Crystal; Symmetry; System; experiment; Theory; Theoretical bandgap [eV]
tetragonal ZrO2; -; -; band gap = 5.8 eV (tetragonal); GW (G0W0@PBE); 5.50
Ca3Ag3As2P; #189; -; -; PBE+D3; 0.00
GeHf2N4; Pm; -; -; SCAN; 1.57
NbV3O8; P2/m; +1.2% shear strain between [100] and [010]; -; GGA-PBEsol; 0.00